Calculated properties

Within GGA-PBEsol, Ni72Al18O10 in the amorphous state (melt-quenched, begun with parallel moments) (remark: its elements have begun to separate, so it may depend on the cell's size; a learned potential made the glass) is found to have a mean absolute magnetic moment per atom of 0.22 μ_B and a largest local magnetic moment magnitude of 0.62 μ_B.
Within LDA on PBEsol geometries, randomly distributed substitutional Co on Ru sites in hexagonal ruthenium metal [P63/mmc] (12.0 per 100 lattice sites, begun with parallel moments) is found to have a magnetic moment magnitude averaged over atoms of 0.00 μ_B and a maximum absolute atomic magnetic moment of 0.19 μ_B.
Within r2SCAN on PBEsol geometries, randomly placed interstitial O atoms in Co [P63/mmc] (3.1 per 100 lattice sites, begun with parallel moments) (remark: this functional tends to overestimate metals' moments) is found to have a magnetic moment magnitude averaged over atoms of 1.75 μ_B and a maximum absolute atomic magnetic moment of 1.86 μ_B.
Randomly distributed substitutional B on Si sites in cubic cobalt monosilicide [P213] (12.0 per 100 lattice sites, or 24% of the Si sites, begun with parallel moments) was studied in r2SCAN on PBEsol geometries (remark: this functional tends to overestimate metals' moments), where its magnetic moment magnitude averaged over atoms equals 0.18 μ_B and its maximum absolute atomic magnetic moment equals 0.91 μ_B.